Computed values

HSE06//r2SCAN+rVV10 gives a single W adatom on Cl-terminated Si(111) (one Cl per surface Si atom) (remark: the same calculation in r2SCAN+rVV10 missed its lab check on barriers; assumes that the spin changes freely along the path) a hopping diffusion barrier in the easiest direction of 1.951 eV. r2SCAN+rVV10 gives a single Ru adatom on Mo(110) covered by one pseudomorphic W layer (remark: not checked against measurements; the added element's arrangement is assumed) a hopping diffusion barrier in the easiest direction of 0.860 eV. r2SCAN+rVV10 predicts that an individual Si atom on an uncovered AlN(10-10) substrate (remark: this method missed its lab check on barriers) has a hopping diffusion barrier in the easiest direction of 0.086 eV and a hopping diffusion barrier in the second easiest direction of 1.965 eV. RPBE gives Ti adatom on Ti(0001), 1.5% biaxial compression (remark: not checked against measurements) a hopping diffusion barrier in the easiest direction of 0.100 eV. PBEsol predicts that a single ruthenium adatom on Cu(100) whose surface layer is a quarter Cr (remark: not checked against measurements; a lower route may have been missed; a lower site may have been missed; functionals disagree on its spin; the added element's arrangement is assumed) has a hopping diffusion barrier in the easiest direction of 1.364 eV and a barrier for exchange with a surface atom of 0.826 eV. RPBE predicts that H/β-Mo₂N(001) (single adatom, clean surface) (remark: the same calculation in r2SCAN+rVV10 missed its lab check on barriers) has a hopping diffusion barrier in the easiest direction of 0.296 eV and a hopping diffusion barrier in the second easiest direction of 0.305 eV. RPBE gives a single Al adatom on Ir(111) (remark: the same calculation in r2SCAN+rVV10 missed its lab check on barriers) a hopping diffusion barrier in the easiest direction of 0.226 eV. RPBE predicts that a single Ru adatom on W(110) with Ir in a quarter of its top layer (remark: not checked against measurements; the added element's arrangement is assumed) has a hopping diffusion barrier in the easiest direction of 0.974 eV.